Calculated properties

Calculations on gaseous AsMe2(NEtMe) (name: (ethylmethylamino)dimethylarsine) with G0W0@ωB97X-D3(BJ)//ωB97X-D3(BJ) (remark: not checked against measurements) yield a vertical ionization energy from occupied level 16 (counted from the HOMO, degenerate levels as one) of 21.9 eV, a vertical ionization energy from occupied level 17 (counted from the HOMO, degenerate levels as one) of 23.1 eV, a vertical ionization energy from occupied level 18 (counted from the HOMO, degenerate levels as one) of 23.8 eV and a vertical ionization energy from occupied level 19 (counted from the HOMO, degenerate levels as one) of 27.5 eV.